DFT results

## rubidium gadolinium fluoride Rb2GdF6 [#189]
r2SCAN results
CIE 1976 lightness: 15
colour parameter a*: 0.00
CIELAB b*: -5
metric chroma C*ab: 5

## Mg-Au-Zn compound Mg3Au4Zn [#123]
r2SCAN results
CIE 1976 lightness: 94
colour parameter a*: 0.00
CIELAB b*: 0.00
metric chroma C*ab: 0.00

## Y-Zr-Ru compound Y2ZrRu3 [#65]
r2SCAN results
CIE 1976 lightness: 73
colour parameter a*: 3
CIELAB b*: 8
metric chroma C*ab: 9

## La-Y-Bi compound La2YBi3 [#71]
r²SCAN+rVV10 results
CIE 1976 lightness: 69
colour parameter a*: 0.00
CIELAB b*: -1
metric chroma C*ab: 1